Calculated properties

LAK with a full core hole on r²SCAN geometries run on amorphous InGaZnO4, O atom (neighbours Ga at 1.79 Å (which has 4 O), Zn at 1.93 Å (4 O), Zn at 1.94 Å (4 O)), defect-free, quenched sample 8, 1 eV broadening, energy scale calibrated to ZnO's measured peak (remark: such values missed their lab check; a learned potential made the glass) finished: O K-edge XANES onset energy at σ = 0.25 Mb = 532.19 eV, centroid energy of the O K-edge absorption spectrum between 528 and 548 eV = 538.53 eV, location of the 1st of 3 maxima in the O K-edge absorption cross-section = 535.1 eV, energy of the 2nd of 3 maxima in the oxygen K-edge X-ray absorption spectrum = 537.4 eV, position of the 3rd of 3 oxygen K-edge X-ray absorption peaks = 545.6 eV
r²SCAN with a full core hole run on non-crystalline In–Ga–Zn oxide with [In]:[Ga]:[Zn] = 2:2:1, O atom (neighbours Ga at 1.87 Å (which has 4 O), Ga at 1.87 Å (5 O), Ga at 1.90 Å (5 O)), defect-free, quenched sample 2, 1 eV broadening, energy scale calibrated to ZnO's measured peak (remark: such values missed their lab check; a learned potential made the glass) finished: O K-edge XANES onset energy at σ = 0.25 Mb = 533.35 eV, centroid energy of the O K-edge absorption spectrum between 528 and 548 eV = 538.62 eV, location of the 1st of 2 maxima in the O K-edge absorption cross-section = 535.6 eV, energy of the 2nd of 2 maxima in the oxygen K-edge X-ray absorption spectrum = 537.8 eV
LAK with a full core hole on r²SCAN geometries run on non-crystalline In–Ga–Zn oxide with [In]:[Ga]:[Zn] = 1:3:6, O atom (neighbours Ga at 1.90 Å (which has 3 O), Ga at 1.90 Å (4 O), Zn at 2.01 Å (4 O); 2.37 Å from the defect) at an O vacancy (charge 0; the missing O was bonded to 1 Ga and 3 Zn; nearest metals Zn at 2.1 Å, Zn at 2.1 Å, Zn at 2.5 Å, Ga at 2.6 Å and Ga at 3.1 Å), 1 eV broadening, energy scale calibrated to ZnO's measured peak (remark: such values missed their lab check; a learned potential made the glass) finished: O K-edge XANES onset energy at σ = 0.25 Mb = 532.28 eV, centroid energy of the O K-edge absorption spectrum between 528 and 548 eV = 538.42 eV, location of the 1st of 3 maxima in the O K-edge absorption cross-section = 535.2 eV, energy of the 2nd of 3 maxima in the oxygen K-edge X-ray absorption spectrum = 541.6 eV, position of the 3rd of 3 oxygen K-edge X-ray absorption peaks = 544.0 eV
LAK with a full core hole on r²SCAN geometries run on amorphous In-Ga-Zn oxide (In:Ga:Zn = 1:3:2), O atom (neighbours Ga at 1.85 Å (which has 4 O), Ga at 1.87 Å (4 O), Zn at 2.14 Å (3 O), Zn at 2.31 Å (4 O); 2.53 Å from the defect) at an O vacancy (charge 0; the missing O was bonded to 1 Ga and 3 Zn; nearest metals Zn at 1.4 Å, Ga at 1.6 Å, Zn at 2.0 Å, Zn at 2.0 Å and Ga at 3.1 Å), 1 eV broadening, energy scale calibrated to ZnO's measured peak (remark: such values missed their lab check; a learned potential made the glass) finished: O K-edge XANES onset energy at σ = 0.25 Mb = 532.80 eV, centroid energy of the O K-edge absorption spectrum between 528 and 548 eV = 538.41 eV, location of the 1st of 2 maxima in the O K-edge absorption cross-section = 535.2 eV, energy of the 2nd of 2 maxima in the oxygen K-edge X-ray absorption spectrum = 546.9 eV
r²SCAN with half a core hole run on non-crystalline In–Ga–Zn oxide with [In]:[Ga]:[Zn] = 4:1:1, mean spectrum of 8 random O atoms, defect-free, quenched sample 4, 1 eV broadening, energy scale calibrated to ZnO's measured peak (remark: such values missed their lab check; a learned potential made the glass) finished: O K-edge XANES onset energy at σ = 0.25 Mb = 531.72 eV, centroid energy of the O K-edge absorption spectrum between 528 and 548 eV = 538.53 eV, location of the 1st of 2 maxima in the O K-edge absorption cross-section = 534.1 eV, energy of the 2nd of 2 maxima in the oxygen K-edge X-ray absorption spectrum = 538.1 eV
LAK with a full core hole on r²SCAN geometries run on non-crystalline In–Ga–Zn oxide with [In]:[Ga]:[Zn] = 2:1:1, O atom (neighbours Ga at 1.97 Å (which has 4 O), In at 2.19 Å (5 O), In at 2.24 Å (6 O), In at 2.34 Å (6 O)), defect-free, quenched sample 2, 1 eV broadening, energy scale calibrated to ZnO's measured peak (remark: such values missed their lab check; a learned potential made the glass) finished: O K-edge XANES onset energy at σ = 0.25 Mb = 531.43 eV, centroid energy of the O K-edge absorption spectrum between 528 and 548 eV = 538.20 eV, location of the 1st of 3 maxima in the O K-edge absorption cross-section = 533.9 eV, energy of the 2nd of 3 maxima in the oxygen K-edge X-ray absorption spectrum = 537.3 eV, position of the 3rd of 3 oxygen K-edge X-ray absorption peaks = 544.5 eV
r²SCAN with a full core hole run on amorphous In-Ga-Zn oxide (In:Ga:Zn = 4:2:3), O atom (neighbours Ga at 1.83 Å (which has 4 O), In at 2.11 Å (5 O), In at 2.14 Å (5 O)), defect-free, quenched sample 2, 1 eV broadening, energy scale calibrated to ZnO's measured peak (remark: such values missed their lab check; a learned potential made the glass) finished: O K-edge XANES onset energy at σ = 0.25 Mb = 531.67 eV, centroid energy of the O K-edge absorption spectrum between 528 and 548 eV = 538.07 eV, location of the 1st of 2 maxima in the O K-edge absorption cross-section = 534.5 eV, energy of the 2nd of 2 maxima in the oxygen K-edge X-ray absorption spectrum = 538.6 eV
r²SCAN with a full core hole run on non-crystalline In–Ga–Zn oxide with [In]:[Ga]:[Zn] = 3:1:1, O atom (neighbours Ga at 1.86 Å (which has 4 O), Ga at 2.06 Å (4 O), In at 2.18 Å (6 O), In at 2.33 Å (6 O); 2.35 Å from the defect) at an O vacancy (charge 0; the missing O was bonded to 1 In and 2 Ga; nearest metals Ga at 1.6 Å, In at 1.7 Å, Ga at 2.4 Å, Zn at 2.6 Å and In at 3.4 Å), 1 eV broadening, energy scale calibrated to ZnO's measured peak (remark: such values missed their lab check; a learned potential made the glass) finished: O K-edge XANES onset energy at σ = 0.25 Mb = 532.52 eV, centroid energy of the O K-edge absorption spectrum between 528 and 548 eV = 538.22 eV, location of the 1st of 2 maxima in the O K-edge absorption cross-section = 534.3 eV, energy of the 2nd of 2 maxima in the oxygen K-edge X-ray absorption spectrum = 539.1 eV
LAK with a full core hole on r²SCAN geometries run on a-InGaO (In:Ga = 1:1), O atom (of a hydroxyl; neighbours Ga at 1.86 Å (which has 4 O), In at 2.14 Å (5 O); H at 1.038 Å; 1.04 Å from the defect) at interstitial H (charge +1; as a hydroxyl; nearest metals Ga at 2.4 Å, In at 2.7 Å, Ga at 2.8 Å, In at 2.9 Å and In at 3.1 Å), 1 eV broadening, energy scale calibrated to ZnO's measured peak (remark: such values missed their lab check; a learned potential made the glass; includes a lasting rearrangement of the glass) finished: O K-edge XANES onset energy at σ = 0.25 Mb = 533.02 eV, centroid energy of the O K-edge absorption spectrum between 528 and 548 eV = 539.79 eV, location of the 1st of 4 maxima in the O K-edge absorption cross-section = 534.7 eV, energy of the 2nd of 4 maxima in the oxygen K-edge X-ray absorption spectrum = 537.6 eV, position of the 3rd of 4 oxygen K-edge X-ray absorption peaks = 540.5 eV, energy of the 4th of 4 peaks in the oxygen K-edge X-ray absorption spectrum = 543.9 eV
r²SCAN with half a core hole run on a-InGaO (In:Ga = 3:1), O atom (neighbours In at 2.06 Å (which has 5 O), In at 2.16 Å (6 O), In at 2.19 Å (6 O), In at 2.32 Å (6 O)), defect-free, quenched sample 2, 1 eV broadening, energy scale calibrated to ZnO's measured peak (remark: such values missed their lab check; a learned potential made the glass) finished: O K-edge XANES onset energy at σ = 0.25 Mb = 531.39 eV, centroid energy of the O K-edge absorption spectrum between 528 and 548 eV = 538.65 eV, location of the 1st of 3 maxima in the O K-edge absorption cross-section = 533.6 eV, energy of the 2nd of 3 maxima in the oxygen K-edge X-ray absorption spectrum = 537.8 eV, position of the 3rd of 3 oxygen K-edge X-ray absorption peaks = 540.3 eV
LAK with a full core hole on r²SCAN geometries run on non-crystalline In–Ga–Zn oxide with [In]:[Ga]:[Zn] = 5:1:6, mean spectrum of 32 random O atoms, defect-free, 1 eV broadening, energy scale calibrated to ZnO's measured peak (remark: such values missed their lab check; a learned potential made the glass) finished: O K-edge XANES onset energy at σ = 0.25 Mb = 531.60 eV, centroid energy of the O K-edge absorption spectrum between 528 and 548 eV = 538.38 eV, oxygen K-shell absorption peak energy Ep (only peak) = 534.1 eV
r²SCAN with half a core hole run on non-crystalline In–Ga–Zn oxide with [In]:[Ga]:[Zn] = 3:1:2, O atom (of a hydroxyl; neighbours Zn at 1.97 Å (which has 5 O), In at 2.31 Å (5 O), In at 2.34 Å (5 O); H at 0.998 Å; 1.0 Å from the defect) at interstitial H (charge +1; as a hydroxyl; nearest metals Zn at 2.3 Å, Zn at 2.3 Å, In at 2.6 Å, In at 2.9 Å and In at 3.0 Å), 1 eV broadening, energy scale calibrated to ZnO's measured peak (remark: such values missed their lab check; a learned potential made the glass) finished: O K-edge XANES onset energy at σ = 0.25 Mb = 533.08 eV, centroid energy of the O K-edge absorption spectrum between 528 and 548 eV = 539.93 eV, location of the 1st of 4 maxima in the O K-edge absorption cross-section = 536.9 eV, energy of the 2nd of 4 maxima in the oxygen K-edge X-ray absorption spectrum = 539.7 eV, position of the 3rd of 4 oxygen K-edge X-ray absorption peaks = 541.2 eV, energy of the 4th of 4 peaks in the oxygen K-edge X-ray absorption spectrum = 545.9 eV
r²SCAN with a full core hole run on amorphous In-Ga-Zn oxide (In:Ga:Zn = 2:1:2), O atom (neighbours In at 2.02 Å (which has 4 O), In at 2.08 Å (6 O), Zn at 2.14 Å (5 O)), defect-free, quenched sample 2, 1 eV broadening, energy scale calibrated to ZnO's measured peak (remark: such values missed their lab check; a learned potential made the glass) finished: O K-edge XANES onset energy at σ = 0.25 Mb = 530.39 eV, centroid energy of the O K-edge absorption spectrum between 528 and 548 eV = 538.30 eV, location of the 1st of 4 maxima in the O K-edge absorption cross-section = 532.9 eV, energy of the 2nd of 4 maxima in the oxygen K-edge X-ray absorption spectrum = 534.7 eV, position of the 3rd of 4 oxygen K-edge X-ray absorption peaks = 536.3 eV, energy of the 4th of 4 peaks in the oxygen K-edge X-ray absorption spectrum = 538.9 eV